orthorhombic CaAl4S7 (Pmn2_1), vacant Al site (VAl), 4b site (0.25, 0.84, 0.73), under growth conditions most favorable to the defect by r2SCAN with HSE06 band edges => formation energy E_f of the defect with charge +3 for a Fermi level at the top of the valence band -0.68 eV, formation energy E_f of the defect with charge +2 for a Fermi level at the top of the valence band -0.39 eV, formation energy E_f of the defect with charge +1 for a Fermi level at the top of the valence band 0.36 eV, formation energy E_f of the defect with charge 0 for a Fermi level at the top of the valence band 2.56 eV, formation energy E_f of the defect with charge -1 for a Fermi level at the top of the valence band 4.00 eV, formation energy E_f of the defect with charge -2 for a Fermi level at the top of the valence band 6.81 eV
hexagonal GaN, complex formed by P on the N site and H in an interstitial position (P(N)–H(i)) by HSE06 hybrid DFT (remark: shallow levels aren't counted) => highest thermodynamically stable charge state 1 e, lowest charge at which the defect is stable -1 e
Y2SiO5 (P21/c), interstitial Si, in the growth that favours it most by r2SCAN with HSE06 band edges (remark: further charges may be stable) => formation energy E_f of the defect with charge -2 for a Fermi level at the top of the valence band 15.90 eV, formation energy E_f of the defect with charge -3 for a Fermi level at the top of the valence band 21.78 eV, formation energy E_f of the defect with charge -4 for a Fermi level at the top of the valence band 27.80 eV
monoclinic Sb2S3 (C2/m), S antisite on the Sb site (SSb), Wyckoff position 4i (0.13, 0, 0.49), at the chemical potential limit that most favours the defect by r2SCAN+rVV10 with HSE06 band edges => formation energy (EF = Eg/2) 1.32 eV
monoclinic HfO2 (P2_1/c), complex formed by Sc on the Hf site and Cu in an interstitial position (Sc(Hf)–Cu(i)) by r2SCAN meta-GGA => Eb (> 0 is attractive) for Sc(Hf)′ + Cu(i)^••• ⇌ (Sc(Hf)-Cu(i))^•• 1.15 eV, Eb (> 0 is attractive) for Sc(Hf)′ + Cu(i)^•• ⇌ (Sc(Hf)-Cu(i))^• 0.87 eV, Eb (> 0 is attractive) for Sc(Hf)′ + Cu(i)^• ⇌ (Sc(Hf)-Cu(i))^× 0.48 eV, Eb (> 0 is attractive) for Sc(Hf)′ + Cu(i)′ ⇌ (Sc(Hf)-Cu(i))′′ 0.13 eV
alpha-La2W2O9, native La interstitial (La(i)) by r2SCAN with HSE06 band edges => free-to-bound emission linewidth at 300 K (hole capture in charge state +2) 0.54 eV
monoclinic Li6Ho(BO3)3 (P2_1/c), F on the O site (FO), 4e (0.41, 0.55, 0.32), under optimal growth conditions for forming this defect by r2SCAN with HSE06 band edges => formation energy (EF = Eg/2) 1.05 eV
bixbyite Sc2O3, complex formed by F on the O site and H in an interstitial position (F(O)–H(i)) by r2SCAN meta-GGA => metastable (2+/1+) double donor level above the valence band 4.20 eV, metastable (1+/0) donor level above the valence band 1.14 eV